Simulation summary

LaPdCu2 [Cmcm, orthorhombic] by r2SCAN meta-GGA → reflectance (450 nm) 51 %, reflectance (550 nm) 51 %, reflectance (633 nm) 55 %, reflectance (650 nm) 56 %